- Rb2SnPbAsBi [Cm]: PET-OMat-S (machine-learned potential) heat of formation -0.28 eV atom⁻¹
- mitrofanovite Pt3Te4: DFT-HSE06 (remark: doubtful: it includes the strain energy of another functional's geometry) heat of formation -0.50 eV atom⁻¹
- tetragonal InTa8 [I4/mmm]: DFT-HSE06 heat of formation -0.01 eV atom⁻¹
- hexagonal Hg3Ru2Y [P6/mmm]: PET-OMat-S (machine-learned potential) heat of formation 0.31 eV atom⁻¹
- tetragonal NiPtFeTi [P4mm]: DFT-PBEsol heat of formation -0.40 eV atom⁻¹
- AlMo2C MAX phase [P63/mmc]: MACE-MPA-0 (machine-learned potential) heat of formation -0.19 eV atom⁻¹
- Ba2SnO2S2 [P21/m]: LAK heat of formation -2.11 eV atom⁻¹
- orthorhombic Zn2Hg2MgTe5 [Imm2]: SCAN (remark: doubtful: it includes the strain energy of another functional's geometry) heat of formation -0.43 eV atom⁻¹
- monoclinic ZrSnSe2Te2 [C2/m]: optB88-vdW heat of formation -0.68 eV atom⁻¹
- orthorhombic SiP: r²SCAN+D3(BJ) heat of formation -0.17 eV atom⁻¹ [experimental value: formation enthalpy -61.9 kJ/mol (298 K)]
- SnIr3O8 [Immm]: r²SCAN+rVV10 heat of formation -1.17 eV atom⁻¹
- tetragonal Al2HgNi3 [P4/mmm]: DFT-PBEsol heat of formation -0.42 eV atom⁻¹
- HfPd2Cu [I4/mmm]: DFT-HSE06 (remark: doubtful: it includes the strain energy of another functional's geometry) heat of formation -0.76 eV atom⁻¹
- monoclinic Mo2WTaS8 [Cm]: rev-vdW-DF2 heat of formation -1.05 eV atom⁻¹
- trigonal RhNiF6 [P312]: DFT-PBEsol heat of formation -1.56 eV atom⁻¹
- Ba2BiBr [R-3m]: SevenNet-l3i5 (machine-learned potential) heat of formation -1.49 eV atom⁻¹